First-principles data

Q: What does DD-r2SCAN give for Se on O's site in monoclinic HfO2 (space group P21/c) (on the O site with 4 Hf neighbours at a mean 2.20 Å, net spin 0 μB at charge +4 and 1 μB at charge +3, in a metastable form at charge +3) (remark: it has rearranged away from the named sites; one charge is never the lowest (negative U); an unsure charge correction; such values missed their lab check)?
A: The structural relaxation energy of the q = +4 state from the atomic positions of the q = +3 state is 2.24 eV, the Huang–Rhys factor on the q = +4 potential energy surface, starting from the q = +3 structure is 53, the accepting-mode phonon energy ħΩ for charge state +4, along the +4/+3 configuration coordinate is 39 meV, the structural relaxation energy of the q = +3 state from the atomic positions of the q = +4 state is 2.08 eV, the Huang–Rhys factor on the q = +3 potential energy surface, starting from the q = +4 structure is 70 and the accepting-mode phonon energy ħΩ for charge state +3, along the +4/+3 configuration coordinate is 27 meV.

Q: What does HSE06 give for the Cl–vacancy complex (Cl_{C}–V_{C}) in 4H-silicon carbide (C(h)–C(h) pair, M = 0 μB (q = +1), M = 1 μB (q = 0)) (remark: such values missed their lab check)?
A: The structural relaxation energy of the q = +1 state from the atomic positions of the q = 0 state is 0.70 eV, the Huang–Rhys factor on the q = +1 potential energy surface, starting from the q = 0 structure is 13, the accepting-mode phonon energy ħΩ for charge state +1, along the +1/0 configuration coordinate is 52 meV, the structural relaxation energy of the q = 0 state from the atomic positions of the q = +1 state is 0.44 eV, the Huang–Rhys factor on the q = 0 potential energy surface, starting from the q = +1 structure is 8.4 and the accepting-mode phonon energy ħΩ for charge state 0, along the +1/0 configuration coordinate is 47 meV.

Task: estimate the HSE06 result for a P dopant on a N site in beta-silicon nitride (N site with Si coordination number 3 and average bond distance 1.74 Å, supercell moment 1 μB for charge +1, 0 μB for charge 0, metastable atomic arrangement for charge +1) (remark: one charge is never the lowest (negative U); from an extrapolated curve; such values missed their lab check).
Answer: structural relaxation energy of the q = +1 state from the atomic positions of the q = 0 state 1.08 eV

Q: What does r2SCAN give for a vacancy on the Si sublattice in low quartz (silicon dioxide) (μ_tot(q = 0) = 0 μB, μ_tot(q = -1) = 1 μB, q = 0 in a metastable atomic configuration) (remark: may be a broken-symmetry spin state; one charge is never the lowest (negative U); such values missed their lab check)?
A: The structural relaxation energy of the q = 0 state from the atomic positions of the q = -1 state is 1.29 eV, the Huang–Rhys factor on the q = 0 potential energy surface, starting from the q = -1 structure is 65, the accepting-mode phonon energy ħΩ for charge state 0, along the 0/-1 configuration coordinate is 15 meV, the structural relaxation energy of the q = -1 state from the atomic positions of the q = 0 state is 1.35 eV, the Huang–Rhys factor on the q = -1 potential energy surface, starting from the q = 0 structure is 45 and the accepting-mode phonon energy ħΩ for charge state -1, along the 0/-1 configuration coordinate is 24 meV.